Sn2PbZrO6 [Fm-3m]; HSE06@PBE; calculated direct band gap 2.859 eV
InGaAlP$_3$ [P3m1, trigonal]; HSE06@PBE; calculated direct band gap 1.971 eV
Sr2FeI6 [Fm-3m], at 4 GPa; LDA; calculated direct band gap 0.342 eV
HSnPO$_3$, ultrathin sheet, +2.25% in-plane uniaxial strain perpendicular to the shortest lattice vector, other dimensions fixed; PBEsol; calculated direct band gap 4.142 eV